Computed values

Cu_3 supported on Si(100)(2×1)-H, two H per dimer (one on each dimer atom), unreacted with the surface by r2SCAN+rVV10 (remark: this method missed its lab check; rests on an intact structure that is metastable against reacting with the surface; the flat form isn't level) => energy of the heaped or upright form less the flat-lying form 0.56 eV
clean (111) face of In2O3 in the bixbyite structure, etch step F2(g) → F (on 1 In and 1 O) + F (on 2 In) (F2 breaking its F-F bond), 1.78 nm² cell by r2SCAN+rVV10 => ZPE correction to the reactant adsorption energy 0.02 eV, change in zero-point energy from the separated reactants to the product 0.03 eV
gas-phase ligand exchange Cu(iPr-amd) + Al(CH3)3 → Cu(CH3) + Al(iPr-amd)(CH3)2, iPr-amd: N,N'-diisopropylacetamidinate by PBE0-D3(BJ)//ωB97X-D3(BJ) (remark: not checked against measurements) => enthalpy change of the reaction at 298 K -128.5 kJ mol⁻¹
amorphous InGaZnO4 of low density (5.53 g/cm³), Zn atom (bonded to 4 O at 1.89 to 2.27 Å), defect-free, quenched sample 6 by r2SCAN with semicore states (remark: such values missed their lab check; a learned potential made the glass) => ⁶⁷Zn quadrupole coupling constant (C_Q) 47.0 MHz
amorphous SiO2 slab bearing 4.1 OH per square nanometer of surface, band of the bend of OH bonded to Si (mixed with the Si-O stretch of OH bonded to Si; motion of the slab's own bonds; the 4th highest in wavenumber of 4 such; one mode per cell) at the reacting site before the step O-H* + SiMe2(NMe2)2 → O-SiMe(NMe2)2* + CH4, 1.5 nm² cell by rev-vdW-DF2 (remark: such values missed their lab check in r2SCAN+rVV10; one small patch, and a learned potential made the glass; less sure, as it couples to atoms that were held) => harm. freq. 818 cm^-1
α-Al2O3 (R-3c), Cd on Al's site, net spin 1 μB at charge 0 and 0 μB at charge -1 by HSE06 (remark: such values missed their lab check) => photoluminescence linewidth at 0 K for recombination of a conduction-band electron with the defect in charge state 0 0.59 eV
AlB2-type VB2 (P6/mmm), r2SCAN structure by HSE06 => areal ballistic conductance for transport normal to the (0001) plane 1.15 ×10¹⁵ S/m², areal ballistic conductance for transport normal to the (10-10) plane 0.919 ×10¹⁵ S/m², areal ballistic conductance for transport normal to the (11-20) plane 0.918 ×10¹⁵ S/m², areal ballistic conductance for transport normal to the (10-11) plane 0.994 ×10¹⁵ S/m²
α-Ti (P63/mmc), Cu on Ti's site by PBEsol (remark: this method missed its lab check) => hydrostatic strain-induced shift in formation energy at ΔV/V = -1.5% -70 meV, hydrostatic strain-induced shift in formation energy at ΔV/V = +1.5% 67 meV, E_f(ε) − E_f(0) for biaxial strain ε = -2% in the (001) plane -124 meV, E_f(ε) − E_f(0) for biaxial strain ε = +2% in the (001) plane 92 meV, change in defect formation energy at -1% strain under uniaxial stress along [100] -15 meV, change in defect formation energy at +1% strain under uniaxial stress along [100] 18 meV
monoclinic hafnium oxide, O monovacancy complexed with a H interstitial (V_O–H_i), charge -2, spin 1/2, on the O site with 4 Hf at a mean 2.20 Å, about C1 symmetry by r2SCAN on HSE06 geometries => net unpaired spin on all hydrogen atoms combined 0.01 electrons, net unpaired spin on all hafnium atoms combined 0.69 electrons, net unpaired spin on all oxygen atoms combined 0.29 electrons
an O vacancy near the interface of SiO2 on Si(110), 3.4 Å into the amorphous SiO2 from interface 2, at a site bonded to 2 Si by HSE06 (remark: one site in one model) => total spin magnetisation in charge state +2 0.00 Bohr magnetons, d(Si–Si), shortest across the vacancy in the +2 charge state 5.35 Å
borophosphosilicate glass with three B and two P to 14 Si (modelled as Si28B6P4O75), reaction Si-O + NH3 → Si-NH2 + H-O of one molecule with one Si-O bond, at one 1.61 Å bond picked as typical, with the attacked Si bonded to 4 O, and the leaving O to 2 Si at an angle of 150° to the bond by rev-vdW-DF2 on r2SCAN+rVV10 geometries (remark: barely checked against measurements; the glass is a bond-switching model; other bonds change too; probably about 0.2 eV too low, to judge by coupled cluster on molecules; includes the molecule's move from another atom, where it may react more easily) => activation barrier ΔE‡ referenced to the molecule's most stable precursor state at the bond 2.12 eV
CHNH2(ads) → NH2(ads) + CH(ads) on TaSi2(10-12) with Si termination by RPBE//rev-vdW-DF2 (remark: not checked against measurements; the surface itself rearranges) => surface reaction energy ΔE, each adsorbate in its own cell -1.33 eV